Simulation summary

| formula | system | functional | remark | infrared intensity (per cell, field normal to the surface) [km/mol] |
|---|---|---|---|---|
| hydroxylated (101) face of α-cristobalite SiO2 with 4.9 OH nm⁻² present as single silanols | band of the Si-O stretch of O bonded to Hf and Si (mixed with the Hf-O stretch of O bonded to Hf and Si; one mode per cell) at the reacting site after the step Hf-O-H* + ZrCl4 → Hf-O-ZrCl3* + HCl (earlier: HfCl4 binds at O-H and loses Cl as HCl, then H2O replaces the grafted group's Cl with OH, releasing HCl (three times)), cell covering 1.6 square nanometres | rev-vdW-DF2 | not checked against measurements; the product may have lower forms | 300 |